DFT results

| compound | case | functional | remark | result |
|---|---|---|---|---|
| clean Ta(110) | surface Ta atom (bonded to 10 Ta, and to Cl of the adsorbate; level with the adsorbate-free surface's top heavy atom; one of 5 alike) beside the adsorbed product of the step SiH2Cl* → SiH2* + Cl* (earlier: SiH2Cl2 dissociates at its bond to Cl), coverage 0.81 per nm² | RPBE ΔSCF on r2SCAN+rVV10 geometries | its lab check passed, but had no case like this; the product may have lower forms | Ta 4f7/2 core-level binding energy relative to E$_F$ (calibrated against one experimental peak) 22.06 eV; Ta 4f7/2 chemical shift referenced to the substrate's own Ta 4f7/2 line 0.49 eV |
| structurally distorted (100)-oriented cubic TaN with a bare surface | surface Ta atom (bonded to 5 N, and to I of the adsorbate; 0.6 Å below the adsorbate-free surface's top heavy atom; one of 2 alike) beside intact adsorbed SiH2I2, coverage 0.65 per nm² | r2SCAN ΔSCF on r2SCAN+rVV10 geometries | its lab check passed, but had no case like this; the thin slab distorts; the surface is metastable, as it has a lower form; the slab is probably too thin, so it may be 0.4 eV off; its calibration, in a metal, may not carry over; at best metastable, as a reacted form is lower | Ta 4f7/2 core-level binding energy relative to E$_F$ (calibrated against one experimental peak) 23.88 eV |